| Formula | Symmetry | Case | Theory | Result |
|---|---|---|---|---|
| Sn(NO3)4 | P21/c | neutral O vacancy | r2SCAN+rVV10 | change in net spin moment caused by a single vacancy 0.00 Bohr magnetons |
| Co5Ni3Pt7 | Cmmm, #65 | - | DFT (r2SCAN) | density ρ 15.52 g cm⁻³; E_hull (compound itself excluded from the hull) 22 meV/atom; atomisation energy per atom 5.27 eV atom⁻¹; electronic density of states at the Fermi level N(EF) 0.87 per eV per atom |
| Ra2CdO3 | Pnma, #62 | - | r2SCAN+rVV10 | V/N 19.5 Å3/atom |
| potassium pentavanadate (K3V5O14) | P31m, #157 | - | DFT (r2SCAN) | density ρ 3.02 g cm⁻³; E_hull (compound itself excluded from the hull) -12 meV/atom; atomisation energy per atom 5.53 eV atom⁻¹ |
| VZn3Ga3 | R-3m, #166 | - | DFT (r2SCAN) | net magnetic moment μ 0.00 μB per atom |
| Ag2In2HfTiS8 | P222_1, #17 | (110) face, slab: large | the study of adsorption in HSE06+D4 (starting from r2SCAN+rVV10's structures) | CO adsorption energy (HSE06+D4) -0.69 eV |
| Sn3(SO4)2(SeO4)4 | P2_1/c, #14 | - | r2SCAN+rVV10 | V/N 13.2 Å3/atom |
| V2W3O14 | P1 | - | r2SCAN+D4 | calculated smallest direct band-gap energy Eg,dir 2.03 eV |
| Mg2HgF6 | P4_2/mnm, #136 | - | hybrid DFT (HSE06) | calculated E_gap 4.80 eV |
| Nd11As11Se10 | C2/m, #12 | - | r2SCAN+rVV10 | V/N 24.5 Å3/atom |
| CaLaGe3 | Cmcm, #63 | (010) face | DFT (r2SCAN) | workfunction 2.24 eV |
| NaSc3Hf2N6 | P-3m1, #164 | - | DFT (r2SCAN) | V/N 12.0 Å3/atom |
| BeAlB3O7 | C2221 | (221) surface | DFT (r2SCAN) | surface energy γ 1.37 J m-2 |
| Rh2InH2 | I4/mmm, #139 | face: (0 0 1) | r2SCAN+rVV10 | ⟨γ⟩_Wulff 1.37 J m-2; equilibrium morphology flatness 1.11; Wulff shape elongation 1; Wadell sphericity of the Wulff polyhedron 0.91; ΔEf (5 nm particle) -0.106 eV atom⁻¹; area fraction of {001} facets in the Wulff shape 0.0 % |
| Ba4Mn4MoO3(PO4)(P2O7)3 | P1, #1 | - | r2SCAN+U | V/N 13.5 Å3/atom |
| Pd4Se | P-42_1c, #114 | (112) face | DFT (r2SCAN) | r2SCAN molecular adsorption energy of CH4 -0.14 eV |
| Mg2MnN2 | C2/m, #12 | - | r2SCAN+rVV10 | formation enthalpy -0.80 eV atom⁻¹ |
| TiPd2Zn | Fm-3m, #225 | - | DFT (r2SCAN) | density ρ 9.20 g cm⁻³; E_hull (compound itself excluded from the hull) 35 meV/atom; atomisation energy per atom 4.19 eV atom⁻¹; electronic density of states at the Fermi level N(EF) 0.66 per eV per atom |
| PdSc4Ge3O14 | R-3m, #166 | - | DFT (r2SCAN) | bulk modulus B 229 GPa |
| FeCo7Al17Ge3 | Amm2, #38 | - | DFT (r2SCAN) | V/N 13.6 Å3/atom |
| W2C | P-31m | - | DFT (r2SCAN) | bulk modulus B 354 GPa |
| K2AgTaTe2Se2 | Fdd2, #43 | - | r2SCAN+rVV10 | V/N 33.8 Å3/atom |
| Rb5AgRh4I18 | P3m1, #156 | - | vdW-DF-cx | net magnetic moment μ 0.00 μB per atom |
| Hf7WO16 | P1 | - | DFT (r2SCAN) | net magnetic moment μ 0.00 μB per atom |
| Cs3Cu2AlSn2S8 | P422, #89 | - | hybrid DFT (HSE06) | formation enthalpy -0.91 eV atom⁻¹ |
| RbSr3Cu11FeO16 | Cm, #8 | - | hybrid DFT (HSE06) | maximum local moment m_max 2.56 Bohr magnetons; μ_0M_s 0.15 T; E(lowest non-FM order) − E(FM) 5 meV per magnetic atom |
| Zr5ZnSb2 | Pnma, #62 | - | r2SCAN+rVV10 | bulk modulus B 117 GPa |
| Li2Sr2Mg2SiTe3 | P-3m1, #164 | neutral Te-site vacancy, Te-rich limit | DFT (r2SCAN) | energy of formation 4.35 eV |
| NaAlGeO4 | Pna2_1, #33 | - | DFT (r2SCAN) | net magnetic moment μ 0.00 μB per atom |
| Y3Sc7O14 | P1, #1 | (112) face | DFT (r2SCAN) | surface energy γ 1.40 J m-2 |
| W3MoC4 | P6_3/mmc, #194 | - | DFT (r2SCAN) | calculated E_gap 0.00 eV |
| dicobalt phosphide (Co2P) | Pnma, #62 | (210) face | RPBE | DFT-RPBE adsorption energy Ead of molecularly adsorbed N2 -0.24 eV |